Calculations on Ta5NbO15 (space group P1) with DFT-PBE yield a hole eff. mass (directional harmonic avg.) of 2.153 m₀.

With WC, we obtain for monoclinic Sc3GaBAl3N8 (space group Pm) a hole eff. mass (directional harmonic avg.) of 1.602 m₀.

Calculations on orthorhombic MgCdZn6O8 (space group Imm2) with DFT-PBEsol yield a hole eff. mass (directional harmonic avg.) of 0.572 m₀ and a formation energy referenced to the Amm2 phases of MgZn3O4 and CdZn3O4 of 1.207 meV/atom.

Calculations on GaAlAsSb (space group R3m) with PBE+D3(BJ) yield a hole eff. mass (directional harmonic avg.) of 0.116 m₀.

With DFT-PBEsol, we obtain for monoclinic In2TeS2 (space group Cc) a hole eff. mass (directional harmonic avg.) of 0.832 m₀, a Hill-averaged shear modulus GH of 13.33 GPa, an E_VRH of 33.82 GPa, a frequency of the highest optical mode at Γ in the computed cell of 328.6 cm^-1, a formation energy referenced to the Imm2 phases of In2S3 and In2Te3 of 10.82 meV/atom and a ν_VRH of 0.268.

Calculations on monoclinic Al4N3F3 (space group C2) with DFT-r2SCAN yield a hole eff. mass (directional harmonic avg.) of 2.039 m₀.

Calculations on Cd4HgTeSe4 (space group Cm) with DFT-r2SCAN yield a hole eff. mass (directional harmonic avg.) of 0.174 m₀ and a formation energy referenced to the Imm2 phases of Cd4HgTe5 and Cd4HgSe5 of 11.90 meV/atom.

Calculations on a sheet of 2H-PbI2 (space group P-3m1) (2 layers) with r²SCAN+D3(BJ) yield a hole eff. mass (directional harmonic avg.) of 2.460 m₀.

With DFT-PBE, we obtain for monoclinic In2AlGaMg2O8 (space group Pm) (remark: doubtful) a hole eff. mass (directional harmonic avg.) of 3.040 m₀.

Calculations on tetragonal Sr2ZrTiO6 (space group P4/m) with DFT-PBEsol yield a hole eff. mass (directional harmonic avg.) of 1.233 m₀, a Hill-averaged shear modulus GH of 102.3 GPa, an E_VRH of 254.7 GPa, a frequency of the highest optical mode at Γ in the computed cell of 782.0 cm^-1, a ν_VRH of 0.245 and a longitudinal acoustic velocity (polycrystalline average) of 7.552 km s⁻¹.

Calculations on rhombohedral AlVC2 (space group R3m) with DFT-PBEsol yield a hole eff. mass (directional harmonic avg.) of 1.325 m₀, a Hill-averaged shear modulus GH of 63.61 GPa, an E_VRH of 170.0 GPa, an elastic stiffness constant C11 of 284.7 GPa and an elastic stiffness constant C12 of 142.9 GPa.

Calculations on monoclinic Cd2GeSiO6 (space group P2_1/c) with DFT-r2SCAN yield a hole eff. mass (directional harmonic avg.) of 1.537 m₀.

With DFT-PBE, we obtain for monoclinic Ge3Sn2SiN8 (space group Pm) (remark: doubtful) a hole eff. mass (directional harmonic avg.) of 3.810 m₀.

With DFT-PBE, we obtain for tetragonal NaLiPtH4 (space group I-4m2) (remark: doubtful) a hole eff. mass (directional harmonic avg.) of 1.835 m₀.

With DFT-r2SCAN, we obtain for In2Ga2PSbAs2 (space group C2) (remark: doubtful: the gap is so narrow that the bands may be inverted) a hole eff. mass (directional harmonic avg.) of 0.045 m₀.

Calculations on GaAlInB5N8 (space group Pm) with DFT-PBEsol (remark: doubtful) yield a hole eff. mass (directional harmonic avg.) of 0.989 m₀.

With DFT-r2SCAN, we obtain for demicheleite-(I) (BiSI) (space group Pnma) (remark: doubtful) a hole eff. mass (directional harmonic avg.) of 2.281 m₀.

Calculations on tetragonal KRbLa2Sn4O12 (space group I4/mmm) with vdW-DF (remark: doubtful) yield a hole eff. mass (directional harmonic avg.) of 1.944 m₀.

Calculations on a 2D slab of monoclinic Mo3S4Se2 (space group Cm) (2-layer) with PBE+D3(BJ) yield a hole eff. mass (directional harmonic avg.) of 1.023 m₀.

With DFT-PBE, we obtain for rhombohedral Na2TaNbO6 (space group R3) (remark: doubtful) a hole eff. mass (directional harmonic avg.) of 3.382 m₀.

Calculations on a 2D slab of trigonal In2SeS (space group P-3m1) (3-layer) with PBE+D3(BJ) yield a hole eff. mass (directional harmonic avg.) of 2.091 m₀.

Calculations on tetragonal Mg4CdS5 (space group I-4m2) with PW91 (remark: doubtful) yield a hole eff. mass (directional harmonic avg.) of 0.754 m₀.

With DFT-r2SCAN, we obtain for SnSi2Ge2 (space group Cm) a hole eff. mass (directional harmonic avg.) of 0.119 m₀ and a formation energy referenced to the C2/m phases of SnGe4 and SnSi4 of 10.38 meV/atom.

With DFT (LDA), we obtain for orthorhombic Sc2GaAl2N5 (space group Imm2) (remark: doubtful) a hole eff. mass (directional harmonic avg.) of 1.018 m₀.